According to r2SCAN meta-GGA, Ag4TeSe2S3 (C2/m) (remark: doubtful: the cell and its end members may not have kept one structure) has a mixing enthalpy with respect to I4/m Ag$_{4}$TeSe$_{5}$ and I4/m Ag$_{4}$TeS$_{5}$ of 6.483 meV/atom.